Computed values

ordered Sn0.25Ge0.75O2 in C2/m, #12, -1% biaxial strain in the (001) plane by SevenNet-0 (machine-learned potential) => energy relative to the unstrained structure 2.033 meV atom⁻¹, mean in-plane normal stress in the tension-positive convention -3.113 GPa
anatase titanium(IV) oxide in I41/amd, #141, +2.4% uniaxial strain along [001], other dimensions held by DFT (PBEsol) => energy relative to the unstrained structure 3.763 meV atom⁻¹, σ_uniaxial (tensile > 0) 4.569 GPa
Cu2PbO2 in C2/c, #15, +6.75% shear strain between [100] and [010] by DFT-LDA => energy relative to the unstrained structure 3.209 meV atom⁻¹, shear stress 1.106 GPa
θ-tantalum(III) nitride in P-6m2, #187, +1% biaxial strain in the (0001) plane, other dimensions held by CHGNet 0.3.0 (machine-learned potential) => energy relative to the unstrained structure 3.690 meV atom⁻¹, mean in-plane normal stress in the tension-positive convention 5.224 GPa
Pb2SnTiO6 in P4mm, #99, -1% uniaxial strain along [100] by DFT (PBEsol) => energy relative to the unstrained structure 0.955 meV atom⁻¹, σ_uniaxial (tensile > 0) -2.156 GPa
In3As2Sb in Imm2, #44, -3% uniaxial strain along [100], other dimensions held by MACE-MPA-0 (machine-learned potential) => energy relative to the unstrained structure 7.130 meV atom⁻¹, σ_uniaxial (tensile > 0) -2.438 GPa
Co2NiAg in P3m1, #156, +1% uniaxial strain along [0001], other dimensions held by PET-OMat-S (machine-learned potential) => energy relative to the unstrained structure 0.983 meV atom⁻¹, σ_uniaxial (tensile > 0) 2.449 GPa
ordered Sn0.25Ge0.75Te in C2/m, #12, -1.2% uniaxial strain along [100] by MACE-MPA-0 (machine-learned potential) => energy relative to the unstrained structure 0.522 meV atom⁻¹, σ_uniaxial (tensile > 0) -0.482 GPa
Sc3In2Al3N8 in C2/m, #12, +2.25% shear strain between [100] and [010] by PET-OMat-S (machine-learned potential) => energy relative to the unstrained structure 2.664 meV atom⁻¹, shear stress 3.517 GPa
Ge2SbGaTe5 in P3m1, #156, +2.4% biaxial strain in the (0001) plane, other dimensions held by rev-vdW-DF2 => energy relative to the unstrained structure 9.250 meV atom⁻¹, mean in-plane normal stress in the tension-positive convention 2.103 GPa
hexagonal perovskite caesium magnesium chloride, -3.6% biaxial strain in the (0001) plane, other dimensions held by DFT (PBE) => energy relative to the unstrained structure 9.678 meV atom⁻¹, mean in-plane normal stress in the tension-positive convention -1.453 GPa
AuCr2GaO4 in C2/m, #12, -1% biaxial strain in the (001) plane by SevenNet-0 (machine-learned potential) (remark: not the ground state) => energy relative to the unstrained structure 1.796 meV atom⁻¹, mean in-plane normal stress in the tension-positive convention -2.429 GPa
tungsten(IV) sulfide, 2D sheet, +2% biaxial strain in its plane by DFT (PBE) => energy relative to the unstrained structure 11.64 meV atom⁻¹, mean normal membrane stress (tension positive) 3.272 N/m
B3V3N8 in P-6, #174, -4.5% uniaxial strain along [1-100] by PET-MAD-S 1.6 (machine-learned potential) => energy relative to the unstrained structure 14.09 meV atom⁻¹, σ_uniaxial (tensile > 0) -9.765 GPa
LiZr2NiIn in Cmmm, #65, +1% biaxial strain in the (001) plane, other dimensions held by MACE-MPA-0 (machine-learned potential) => energy relative to the unstrained structure 1.424 meV atom⁻¹, mean in-plane normal stress in the tension-positive convention 1.187 GPa
HgAs2O6 in P-31m, #162, +1.5% biaxial strain in the (0001) plane by DFT (PBEsol) => energy relative to the unstrained structure 5.575 meV atom⁻¹, mean in-plane normal stress in the tension-positive convention 5.317 GPa
Ba2TiSnO6 in P4/mmm, #123, -1% biaxial strain in the (001) plane by DFT (PBEsol) => energy relative to the unstrained structure 3.013 meV atom⁻¹, mean in-plane normal stress in the tension-positive convention -3.428 GPa
NiCu3Al4 in Pmmm, +3.6% uniaxial strain along [100], other dimensions held by PET-OMat-S (machine-learned potential) => energy relative to the unstrained structure 6.578 meV atom⁻¹, σ_uniaxial (tensile > 0) 4.349 GPa
In2Ga2SSe3, 2D sheet, +2.4% biaxial strain in its plane by DFT (PBE) => energy relative to the unstrained structure 7.806 meV atom⁻¹, mean normal membrane stress (tension positive) 1.634 N/m
InGaAsSb in R3m, #160, +0.75% uniaxial strain along [11-20] by DFT (PBEsol) => energy relative to the unstrained structure 0.342 meV atom⁻¹, σ_uniaxial (tensile > 0) 0.539 GPa
Si4GeC3 in Cm, #8, -1.5% uniaxial strain along [010] by MACE-MPA-0 (machine-learned potential) => energy relative to the unstrained structure 2.092 meV atom⁻¹, σ_uniaxial (tensile > 0) -3.489 GPa
ordered Ge1.5Si1.5N4 in P-6, #174, -3% biaxial strain in the (0001) plane by PET-OMat-S (machine-learned potential) => energy relative to the unstrained structure 29.43 meV atom⁻¹, mean in-plane normal stress in the tension-positive convention -13.73 GPa
ordered PbS0.75Se0.25 in Cmmm, #65, -1.5% biaxial strain in the (001) plane by PET-OMat-S (machine-learned potential) => energy relative to the unstrained structure 3.518 meV atom⁻¹, mean in-plane normal stress in the tension-positive convention -1.377 GPa
ordered Mg0.5Zn0.5O in Pm, #6, +2% biaxial strain in the (010) plane by PET-OMat-S (machine-learned potential) => energy relative to the unstrained structure 5.688 meV atom⁻¹, mean in-plane normal stress in the tension-positive convention 3.774 GPa